DFT results

MoCr₂Si₆ (space group C222, No. 21), -0.5% biaxial strain in the (001) plane; PET-OMat-S (machine-learned potential); E_strain: 0.742 meV per atom; mean in-plane stress σ_∥ (positive = tensile): -1.930 GPa
HfGeSi₂O₈ (space group I4̄m2, No. 119); MS2 (remark: doubtful: it includes the strain energy of another functional's geometry); formation energy per atom: -2.6 eV atom⁻¹
zincblende SiGe; LDA; Voigt–Reuss–Hill shear modulus: 62.49 GPa; E_VRH: 150.8 GPa; elastic stiffness constant C11: 148.8 GPa; elastic stiffness constant C12: 54.35 GPa; elastic stiffness constant C44: 75.38 GPa
high quartz (silicon dioxide), +3% biaxial strain in the (10-10) plane, other dimensions held; PBE; average nearest-neighbour interatomic distance: 1.646 Å; shortest center-to-vertex distance in the O coordination polyhedron: 1.644 Å; first-shell O bond distance (max.): 1.652 Å
Na2ZnO2 (space group Ibam); PBE; frequency of the lowest Γ-point optical mode (negative values denote imaginary frequencies): -69.51 cm^-1; mean high-frequency relative permittivity: 3.627; n_∞ (orientational average): 1.905
Zr₂SSe₃, 2D form; r2SCAN; IP: 6.2 eV
LiAgO (space group R3m, No. 160); r2SCAN; formation energy per atom: -0.9 eV atom⁻¹
InGaAs2 (space group R-3m); PBEsol; theoretical density: 6.738 g/cm3; average nearest-neighbour interatomic distance: 2.702 Å; cell length a: 3.881 Å; unit cell dimension c: 18.96 Å; avg. NN distance at the As site (6 neighbors): 2.744 Å
Ba₃ZrHf₂O₉ (space group P3̄m1, No. 164); r2SCAN; frequency of the lowest Γ-point optical mode (negative values denote imaginary frequencies): 89.46 cm^-1
Ag₂B₃ (space group P6₃/mmc, No. 194); PBE; computed VBM–CBM gap: 0.0 eV
HfSn₃O₈ (space group P4̄m2, No. 115); MACE-MPA-0 (machine-learned potential); cell volume per atom: 12 A^3/atom
V₂MnCoSb₂ (space group R3m, No. 160); PBE; elastic stiffness constant C33: 229.8 GPa; elastic stiffness constant C44: 70.27 GPa
delta-Pd₂Al₃, +3% biaxial strain in the (11-20) plane; r2SCAN; density of electronic states g(E) within roughly 0.2 eV on either side of the Fermi level: 0.223 states/eV per atom
Ga₂TeSe (space group R3m, No. 160); PBE+D3(BJ); frequency of the lowest Γ-point optical mode (negative values denote imaginary frequencies): 49.26 cm^-1
YCd4SbO4 (space group P4/mmm), at 7.5 GPa; PBE (remark: without LO-TO splitting); highest Γ-point phonon frequency: 462 cm^-1
Sb2S3, sheet; PBE; electron affinity: 4.3 eV